First-principles data

monoclinic LiSr2Fe2N3 (C2/c) by r²SCAN -> rms displacement at 298 K (Fe, a) 0.076 Å, rms displacement at 298 K (Fe, b) 0.072 Å, rms displacement at 298 K (Fe, c) 0.080 Å, rms displacement at 298 K (N, a) 0.094 Å, rms displacement at 298 K (N, b) 0.078 Å, rms displacement at 298 K (N, c) 0.095 Å
MoSi2-type FeAl2 by r²SCAN -> rms displacement at 298 K (Fe, c) 0.070 Å, rms displacement at 298 K (Fe, perpendicular to c) 0.053 Å, rms displacement at 298 K (Al, c) 0.066 Å, rms displacement at 298 K (Al, perpendicular to c) 0.069 Å
monoclinic MnGeS3 (P2_1/c) by r2SCAN+rVV10 -> rms displacement at 298 K (S, a) 0.130 Å, rms displacement at 298 K (S, b) 0.157 Å, rms displacement at 298 K (S, c) 0.113 Å
orthorhombic Ag2SiTe3 (Cmc2_1) by r2SCAN+rVV10 -> rms displacement at 298 K (Ag, a) 0.196 Å, rms displacement at 298 K (Ag, b) 0.202 Å, rms displacement at 298 K (Ag, c) 0.189 Å, rms displacement at 298 K (Si, a) 0.119 Å, rms displacement at 298 K (Si, b) 0.121 Å, rms displacement at 298 K (Si, c) 0.116 Å
La3YFe4O12 (Pm) by r2SCAN+U -> rms displacement at 298 K (La, a) 0.071 Å, rms displacement at 298 K (La, b) 0.069 Å, rms displacement at 298 K (La, c) 0.073 Å, rms displacement at 298 K (Y, a) 0.074 Å, rms displacement at 298 K (Y, b) 0.081 Å, rms displacement at 298 K (Y, c) 0.070 Å
tetragonal LiMnSb (P4/nmm) by r²SCAN -> rms displacement at 298 K (Li, c) 0.146 Å, rms displacement at 298 K (Li, perpendicular to c) 0.146 Å, rms displacement at 298 K (Mn, c) 0.117 Å, rms displacement at 298 K (Mn, perpendicular to c) 0.110 Å, rms displacement at 298 K (Sb, c) 0.105 Å, rms displacement at 298 K (Sb, perpendicular to c) 0.104 Å
monoclinic Ba6Ca2RuIr3O18 (Cm) by r²SCAN -> rms displacement at 298 K (Ba, a) 0.098 Å, rms displacement at 298 K (Ba, b) 0.096 Å, rms displacement at 298 K (Ba, c) 0.115 Å, rms displacement at 298 K (Ca, a) 0.073 Å, rms displacement at 298 K (Ca, b) 0.073 Å, rms displacement at 298 K (Ca, c) 0.076 Å
monoclinic potassium dibromotetranitroplatinate(IV) (P2_1/c) by r²SCAN -> rms displacement at 298 K (O, a) 0.172 Å, rms displacement at 298 K (O, b) 0.182 Å, rms displacement at 298 K (O, c) 0.181 Å
HfZrO4 (P-1) by r²SCAN -> rms displacement at 298 K (Hf, a) 0.054 Å, rms displacement at 298 K (Hf, b) 0.052 Å, rms displacement at 298 K (Hf, c) 0.053 Å, rms displacement at 298 K (Zr, a) 0.055 Å, rms displacement at 298 K (Zr, b) 0.053 Å, rms displacement at 298 K (Zr, c) 0.054 Å
rhombohedral Sc2AlVO6 (R3) by r2SCAN+U -> rms displacement at 298 K (O, c) 0.076 Å, rms displacement at 298 K (O, perpendicular to c) 0.070 Å
rhombohedral MnIn4SnS8 (R3m) by r²SCAN -> rms displacement at 298 K (Mn, c) 0.102 Å, rms displacement at 298 K (Mn, perpendicular to c) 0.118 Å, rms displacement at 298 K (In, c) 0.124 Å, rms displacement at 298 K (In, perpendicular to c) 0.105 Å, rms displacement at 298 K (Sn, c) 0.111 Å, rms displacement at 298 K (Sn, perpendicular to c) 0.099 Å
Tm2Cu2O5 (Pna21) by r²SCAN -> rms displacement at 298 K (Tm, a) 0.070 Å, rms displacement at 298 K (Tm, b) 0.063 Å, rms displacement at 298 K (Tm, c) 0.071 Å, rms displacement at 298 K (Cu, a) 0.069 Å, rms displacement at 298 K (Cu, b) 0.095 Å, rms displacement at 298 K (Cu, c) 0.070 Å
rhombohedral Zn2FeAl3O8 (R-3m) by r2SCAN+U -> rms displacement at 298 K (O, c) 0.064 Å, rms displacement at 298 K (O, perpendicular to c) 0.063 Å
orthorhombic K2LiAlP2 (Ibam) by r²SCAN -> rms displacement at 298 K (Al, a) 0.093 Å, rms displacement at 298 K (Al, b) 0.102 Å, rms displacement at 298 K (Al, c) 0.087 Å, rms displacement at 298 K (P, a) 0.096 Å, rms displacement at 298 K (P, b) 0.109 Å, rms displacement at 298 K (P, c) 0.091 Å
monoclinic MnSn2Te4 (C2/m) by r2SCAN+rVV10 -> rms displacement at 298 K (Te, a) 0.121 Å, rms displacement at 298 K (Te, b) 0.122 Å, rms displacement at 298 K (Te, c) 0.125 Å
tetragonal MgHgCd2S4 (I-42m) by r2SCAN+rVV10 -> rms displacement at 298 K (S, c) 0.119 Å, rms displacement at 298 K (S, perpendicular to c) 0.120 Å
monoclinic ScPSe4 (C2/m) by r2SCAN+rVV10 -> rms displacement at 298 K (Se, a) 0.114 Å, rms displacement at 298 K (Se, b) 0.136 Å, rms displacement at 298 K (Se, c) 0.135 Å
rhombohedral VFe4AlSi2 (R-3m) by r²SCAN -> rms displacement at 298 K (V, c) 0.052 Å, rms displacement at 298 K (V, perpendicular to c) 0.051 Å, rms displacement at 298 K (Fe, c) 0.050 Å, rms displacement at 298 K (Fe, perpendicular to c) 0.049 Å, rms displacement at 298 K (Al, c) 0.056 Å, rms displacement at 298 K (Al, perpendicular to c) 0.056 Å
monoclinic dirubidium molybdate by r²SCAN -> rms displacement at 298 K (O, a) 0.160 Å, rms displacement at 298 K (O, b) 0.182 Å, rms displacement at 298 K (O, c) 0.159 Å
monoclinic Ca2CoSbO6 (P2_1/c) by r2SCAN+U -> rms displacement at 298 K (Ca, a) 0.080 Å, rms displacement at 298 K (Ca, b) 0.079 Å, rms displacement at 298 K (Ca, c) 0.082 Å, rms displacement at 298 K (Co, a) 0.065 Å, rms displacement at 298 K (Co, b) 0.062 Å, rms displacement at 298 K (Co, c) 0.064 Å
monoclinic rubidium tetrachloroaurate(III) (C2/c) by r2SCAN+rVV10 -> rms displacement at 298 K (Rb, a) 0.201 Å, rms displacement at 298 K (Rb, b) 0.166 Å, rms displacement at 298 K (Rb, c) 0.176 Å, rms displacement at 298 K (Au, a) 0.170 Å, rms displacement at 298 K (Au, b) 0.138 Å, rms displacement at 298 K (Au, c) 0.133 Å
monoclinic BaLaBS4 (P2_1/m) by r²SCAN -> rms displacement at 298 K (B, a) 0.098 Å, rms displacement at 298 K (B, b) 0.098 Å, rms displacement at 298 K (B, c) 0.098 Å, rms displacement at 298 K (S, a) 0.107 Å, rms displacement at 298 K (S, b) 0.116 Å, rms displacement at 298 K (S, c) 0.098 Å
monoclinic NaLiNi(PO4)F (P2_1/c) by r2SCAN+U -> rms displacement at 298 K (O, a) 0.101 Å, rms displacement at 298 K (O, b) 0.093 Å, rms displacement at 298 K (O, c) 0.093 Å, rms displacement at 298 K (F, a) 0.093 Å, rms displacement at 298 K (F, b) 0.099 Å, rms displacement at 298 K (F, c) 0.085 Å
monoclinic BaAgScTe3 (P2_1/m) by r2SCAN+rVV10 -> rms displacement at 298 K (Ag, a) 0.158 Å, rms displacement at 298 K (Ag, b) 0.132 Å, rms displacement at 298 K (Ag, c) 0.127 Å, rms displacement at 298 K (Ba, a) 0.121 Å, rms displacement at 298 K (Ba, b) 0.096 Å, rms displacement at 298 K (Ba, c) 0.118 Å
rhombohedral SrAl2As2 (R-3m) by r2SCAN+rVV10 -> rms displacement at 298 K (Sr, c) 0.101 Å, rms displacement at 298 K (Sr, perpendicular to c) 0.089 Å, rms displacement at 298 K (Al, c) 0.087 Å, rms displacement at 298 K (Al, perpendicular to c) 0.095 Å, rms displacement at 298 K (As, c) 0.093 Å, rms displacement at 298 K (As, perpendicular to c) 0.081 Å
orthorhombic holmium manganite (Pnma) by r2SCAN+U -> rms displacement at 298 K (Ho, a) 0.062 Å, rms displacement at 298 K (Ho, b) 0.069 Å, rms displacement at 298 K (Ho, c) 0.068 Å, rms displacement at 298 K (Mn, a) 0.068 Å, rms displacement at 298 K (Mn, b) 0.059 Å, rms displacement at 298 K (Mn, c) 0.059 Å
orthorhombic dipotassium tetrafluoroberyllate (Pnma) by r²SCAN -> rms displacement at 298 K (K, a) 0.120 Å, rms displacement at 298 K (K, b) 0.140 Å, rms displacement at 298 K (K, c) 0.141 Å, rms displacement at 298 K (Be, a) 0.107 Å, rms displacement at 298 K (Be, b) 0.115 Å, rms displacement at 298 K (Be, c) 0.111 Å
rhombohedral Ca2NAt (R-3m) by r²SCAN -> rms displacement at 298 K (Ca, c) 0.092 Å, rms displacement at 298 K (Ca, perpendicular to c) 0.097 Å, rms displacement at 298 K (N, c) 0.100 Å, rms displacement at 298 K (N, perpendicular to c) 0.095 Å, rms displacement at 298 K (At, c) 0.118 Å, rms displacement at 298 K (At, perpendicular to c) 0.091 Å
monoclinic Rb4ThO4 (C2/m) by r²SCAN -> rms displacement at 298 K (Rb, a) 0.139 Å, rms displacement at 298 K (Rb, b) 0.131 Å, rms displacement at 298 K (Rb, c) 0.139 Å, rms displacement at 298 K (Th, a) 0.103 Å, rms displacement at 298 K (Th, b) 0.076 Å, rms displacement at 298 K (Th, c) 0.111 Å
trigonal Li2Nb2SeS3 (P3m1) by r²SCAN -> rms displacement at 298 K (Li, c) 0.123 Å, rms displacement at 298 K (Li, perpendicular to c) 0.136 Å, rms displacement at 298 K (Nb, c) 0.061 Å, rms displacement at 298 K (Nb, perpendicular to c) 0.062 Å, rms displacement at 298 K (Se, c) 0.068 Å, rms displacement at 298 K (Se, perpendicular to c) 0.071 Å
hexagonal CsGa3(SeO3)2F6 (P6_3mc) by r²SCAN -> rms displacement at 298 K (O, c) 0.105 Å, rms displacement at 298 K (O, perpendicular to c) 0.119 Å, rms displacement at 298 K (F, c) 0.135 Å, rms displacement at 298 K (F, perpendicular to c) 0.105 Å
monoclinic Rb2GeS3 (C2/m) by r2SCAN+rVV10 -> rms displacement at 298 K (Rb, a) 0.179 Å, rms displacement at 298 K (Rb, b) 0.178 Å, rms displacement at 298 K (Rb, c) 0.163 Å, rms displacement at 298 K (Ge, a) 0.139 Å, rms displacement at 298 K (Ge, b) 0.131 Å, rms displacement at 298 K (Ge, c) 0.124 Å